DFT results

| Crystal | Symmetry | System | Functional | Result |
|---|---|---|---|---|
| NbSSe | - | bismuth dopant on a niobium site in a sheet, 25% Bi-doped | GFN1-xTB (tight binding) | density of states within about 0.4 eV of the Fermi energy 0.763 states/eV per atom |
| Si3C2Ge | P21 | - | GGA-PBEsol | calculated energy band gap 0.00 eV |